First-principles data

the aqueous cleavage of the Si-N bond of Si(NH2)3-N(SiH3)2 (a cluster model of silicon nitride) by H2O2 (keeping its O-O bond), 3 further explicit waters, etchant at 1 mol/L, associative path | r2SCAN-D4/SMD//B3LYP-D4 (remark: this method missed its lab check) | free energy of adduct intermediate IM3 with respect to the isolated reactants at 25 °C: -28.5 kJ/mol | ΔG<sub>PC</sub> relative to isolated reactants (T = 25 °C): -39.9 kJ/mol
HF<sub>2</sub>⁻ cleavage of the Si–H bond of SiH<sub>2</sub>(NH<sub>2</sub>)–H in water, a hydrogen-rich nitride or polysilazane cluster model, 3 further explicit waters, etchant at 1 mol/L, associative path | ωB97M-V/SMD//B3LYP-D4 (remark: this method missed its lab check) | ΔG(INT3) vs. separated reactants (bond broken, new group on the center, 25 °C): 18.5 kJ/mol | Gibbs free energy of the fourth transition state (H transfer) relative to the separated reactants at 25 °C: 33.5 kJ/mol | ΔG<sub>PC</sub> relative to isolated reactants (T = 25 °C): -85.2 kJ/mol
cleavage of the Si–N bond in the cluster model Si(OSiH<sub>3</sub>)<sub>2</sub>(NH<sub>2</sub>)–NHSiH<sub>3</sub> of silicon oxynitride by HF with HCl in water, 3 further explicit waters, etchant at 1 mol/L, its parts already together, associative path | r2SCAN-D4/SMD//B3LYP-D4 (remark: this method missed its lab check) | free energy of adduct intermediate IM3 with respect to the isolated reactants at 25 °C: -73.0 kJ/mol | free energy of the Si–N bond-breaking transition state TS4 relative to the isolated reactants at 25 °C: -42.6 kJ/mol | ΔG<sub>PC</sub> relative to isolated reactants (T = 25 °C): -100.6 kJ/mol
H<sub>3</sub>PO<sub>4</sub>-assisted hydrolysis of the Si–N bond of SiF<sub>2</sub>-NH in the SiF<sub>2</sub>NH(SiH<sub>2</sub>NH) ring (a silicon nitride cluster model) in aqueous solution, 3 further explicit waters, etchant at 1 mol/L, associative path | ωB97M-V/SMD//B3LYP-D4 (remark: this method missed its lab check) | free energy of adduct intermediate IM3 with respect to the isolated reactants at 25 °C: -40.8 kJ/mol | ΔG of adduct intermediate IM4 with respect to the separate reactants at 25 °C: -31.0 kJ/mol | relative free energy ΔG of the adduct IM5 at 25 °C (separated reactants taken as zero): -27.2 kJ/mol | Gibbs energy change from the separated reactants to the fifth transition state (Si–O bond rupture) at 25 °C: -21.2 kJ/mol | Gibbs energy at 25 °C of the sixth reaction intermediate (adduct) minus that of the separated reactants: -59.3 kJ/mol | relative free energy of TS6 (Si-N scission, 25 °C, isolated reactants = 0): -59.1 kJ/mol